Computed values

DFT-r2SCAN gives L21 InTiPd2 a calculated density of 9.51 g/cm³, an E_compound − E_competing phases of -26 meV per atom, an atomization energy per atom of 4.44 eV per atom and a density of states at the Fermi energy of 0.84 per eV per atom.
r²SCAN+rVV10 predicts that triclinic Sr3OI4 in P-1 has a calculated density of 4.73 g/cm³ and an atomization energy per atom of 4.03 eV per atom.
DFT-PBEsol gives Tm4RuHg2Tl in P4/mmm a calculated density of 12.83 g/cm³ and a density of states at the Fermi energy of 0.55 per eV per atom.
DFT-r2SCAN predicts that orthorhombic MgSrH4 in Cmc21 has a calculated density of 2.59 g/cm³, an E_compound − E_competing phases of -6 meV per atom and an atomization energy per atom of 2.63 eV per atom.
DFT-r2SCAN gives triclinic AlPN2 in P-1 a calculated density of 2.48 g/cm³, an E_compound − E_competing phases of 178 meV per atom and an atomization energy per atom of 4.94 eV per atom.
DFT-r2SCAN predicts that CaMnCdP2 in P3m1 has a calculated density of 4.23 g/cm³ and an atomization energy per atom of 3.45 eV per atom.
r²SCAN+rVV10 gives La5ThIn2 in P4/mmm a calculated density of 7.59 g/cm³, an E_compound − E_competing phases of 32 meV per atom, an atomization energy per atom of 4.45 eV per atom and a density of states at the Fermi energy of 1.23 per eV per atom.
DFT-r2SCAN predicts that LiPdF2 in R-3m has a calculated density of 5.93 g/cm³, an E_compound − E_competing phases of -2 meV per atom, an atomization energy per atom of 3.98 eV per atom and a density of states at the Fermi energy of 0.12 per eV per atom.
DFT-r2SCAN gives orthorhombic LiCs6O2 in Cmmm a calculated density of 2.86 g/cm³, an E_compound − E_competing phases of 91 meV per atom, an atomization energy per atom of 2.10 eV per atom and a density of states at the Fermi energy of 0.37 per eV per atom.
DFT-r2SCAN predicts that monoclinic AcCsGeTe4 in P21 has a calculated density of 5.32 g/cm³, an E_compound − E_competing phases of -16 meV per atom and an atomization energy per atom of 3.55 eV per atom.
DFT-r2SCAN gives ZrCuGa2 in P4/mmm a calculated density of 7.64 g/cm³, an E_compound − E_competing phases of 23 meV per atom, an atomization energy per atom of 4.29 eV per atom and a density of states at the Fermi energy of 0.32 per eV per atom.
DFT-PBE predicts that rhombohedral Cu4KP2 in R-3m has a calculated density of 4.95 g/cm³, an E_compound − E_competing phases of -22 meV per atom, an atomization energy per atom of 3.35 eV per atom and a density of states at the Fermi energy of 0.26 per eV per atom.